DFT results

At the r²SCAN level, ordered Ba0.75Sr0.25F2 [I4/mmm] shows a dE_g/dP of 55.5 meV/GPa, a computed bandgap volume deformation potential αV of -3.55 eV, a computed direct band gap deformation potential ∂Eg,dir/∂ln V of -4.31 eV and a hydrostatic bulk modulus of 63.9 GPa.

According to r2SCAN+rVV10, C8H8N2S [P-1] has a dE_g/dP of -184 meV/GPa, a computed bandgap volume deformation potential αV of 1.99 eV, a computed direct band gap deformation potential ∂Eg,dir/∂ln V of 1.73 eV and a hydrostatic bulk modulus of 10.8 GPa.

According to r2SCAN+rVV10, C40H26K2O8 [C2/c] has a dE_g/dP of -15.5 meV/GPa, a computed bandgap volume deformation potential αV of 0.27 eV, a computed direct band gap deformation potential ∂Eg,dir/∂ln V of 0.29 eV and a hydrostatic bulk modulus of 17.7 GPa.

At the r²SCAN level, Sr3Ga2S6 [C2/c] shows a dE_g/dP of -6.1 meV/GPa, a computed bandgap volume deformation potential αV of 0.24 eV, a computed direct band gap deformation potential ∂Eg,dir/∂ln V of 0.24 eV and a hydrostatic bulk modulus of 39.2 GPa.

At the r2SCAN+U level, ZnFeF5 [P21/c] shows a dE_g/dP of -101 meV/GPa, a computed bandgap volume deformation potential αV of 2.47 eV, a computed direct band gap deformation potential ∂Eg,dir/∂ln V of 2.45 eV, a log-log slope of magnetic moment versus volume of -0.09 and a hydrostatic bulk modulus of 24.4 GPa.

According to r2SCAN+rVV10, Sr3Al2Bi4 [C2/c] has a dE_g/dP of -26.0 meV/GPa, a computed bandgap volume deformation potential αV of 0.90 eV and a hydrostatic bulk modulus of 34.5 GPa.

According to r²SCAN, Ca2AuP [Fm-3m] has a dE_g/dP of -19.7 meV/GPa, a computed bandgap volume deformation potential αV of 1.16 eV and a hydrostatic bulk modulus of 58.7 GPa.

At the r²SCAN level, Ag2AlSbS4 [P1] shows a dE_g/dP of -86.2 meV/GPa, a computed bandgap volume deformation potential αV of 3.42 eV and a hydrostatic bulk modulus of 39.7 GPa.

At the r²SCAN level, Ba3Y2O6 [Pbam] shows a dE_g/dP of -17.5 meV/GPa, a computed bandgap volume deformation potential αV of 1.41 eV, a computed direct band gap deformation potential ∂Eg,dir/∂ln V of 1.08 eV and a hydrostatic bulk modulus of 80.4 GPa.

According to r2SCAN+rVV10, RbNaSe [P4/nmm] has a dE_g/dP of 147 meV/GPa, a computed bandgap volume deformation potential αV of -3.35 eV, a computed direct band gap deformation potential ∂Eg,dir/∂ln V of -3.65 eV and a hydrostatic bulk modulus of 22.8 GPa.

According to r²SCAN, RbTl(SO4)2 [R32] has a dE_g/dP of 30.9 meV/GPa, a computed bandgap volume deformation potential αV of -0.73 eV, a computed direct band gap deformation potential ∂Eg,dir/∂ln V of -0.76 eV and a hydrostatic bulk modulus of 23.7 GPa.

According to r²SCAN, ordered Ba0.5Sr0.5ZnOSe [P3m1] has a dE_g/dP of 66.8 meV/GPa, a computed bandgap volume deformation potential αV of -3.88 eV, a computed direct band gap deformation potential ∂Eg,dir/∂ln V of -3.88 eV and a hydrostatic bulk modulus of 58.1 GPa.

According to r2SCAN+U, NaMnAs2O7 [C2] has a dE_g/dP of 5.6 meV/GPa, a computed bandgap volume deformation potential αV of -0.55 eV, a computed direct band gap deformation potential ∂Eg,dir/∂ln V of -1.02 eV, a log-log slope of magnetic moment versus volume of 0.18 and a hydrostatic bulk modulus of 97.9 GPa.

According to r²SCAN, AgScS2 [R-3m] has a dE_g/dP of -69.6 meV/GPa, a computed bandgap volume deformation potential αV of 4.01 eV, a computed direct band gap deformation potential ∂Eg,dir/∂ln V of 3.74 eV and a hydrostatic bulk modulus of 57.5 GPa.

At the r²SCAN level, Cu2CdSiSeS3 [Cm] shows a dE_g/dP of 56.8 meV/GPa, a computed bandgap volume deformation potential αV of -4.40 eV, a computed direct band gap deformation potential ∂Eg,dir/∂ln V of -4.40 eV and a hydrostatic bulk modulus of 77.4 GPa.

At the r2SCAN+rVV10 level, C8H14ClNO [P21] shows a dE_g/dP of -68.9 meV/GPa, a computed bandgap volume deformation potential αV of 0.95 eV, a computed direct band gap deformation potential ∂Eg,dir/∂ln V of 0.89 eV and a hydrostatic bulk modulus of 13.7 GPa.